## K2NiF4-type Pr2NiO4
r2SCAN meta-GGA results
bulk modulus: 169 GPa

## rhombohedral barium tin nitride BaSnN2 in R-3m
r2SCAN meta-GGA results
bulk modulus: 126 GPa

## CaYZnSbTe2 in R-3m
r2SCAN meta-GGA results
bulk modulus: 26 GPa

## trigonal lithium magnesium indium fluoride LiMgInF6 in P321
r2SCAN meta-GGA results
bulk modulus: 74 GPa

## cubic Tb-Mg-Ni compound Tb4MgNi in F-43m
r2SCAN meta-GGA results
bulk modulus: 52 GPa

## MgAu2InSn2 in P-4m2
r2SCAN meta-GGA results
bulk modulus: 77 GPa

## GaGeAsO6 in P312
r2SCAN+rVV10 results
bulk modulus: 226 GPa

## rhombohedral sodium lithium zinc sulfide Na2Li2Zn3S5 in R3m
r2SCAN meta-GGA results
bulk modulus: 49 GPa

## monoclinic Cs11La13N2Se6S17 in Pm
r2SCAN meta-GGA results
bulk modulus: 34 GPa

## SrY3Sc4S8 in P2/m
r2SCAN meta-GGA results
bulk modulus: 93 GPa

## orthorhombic SrB2O2S2 in Pbcn
r2SCAN meta-GGA results
bulk modulus: 30 GPa

## tetragonal Ag2MgGeTe4 in I-42m
r2SCAN+rVV10 results
bulk modulus: 45 GPa

## tetragonal magnesium cadmium zinc telluride Mg2CdZn2Te5 in I-4m2
r2SCAN+rVV10 results
bulk modulus: 44 GPa

## orthorhombic magnesium niobium vanadium fluoride Mg13NbV6F40 in Pmmm
r2SCAN+U results
bulk modulus: 104 GPa

## hexagonal Zr5Mo2Ge2C6 in P6_3/mmc
DFT-LDA results
bulk modulus: 222 GPa

## monoclinic In3Al3SiS8 in C2
r2SCAN+rVV10 results
bulk modulus: 27 GPa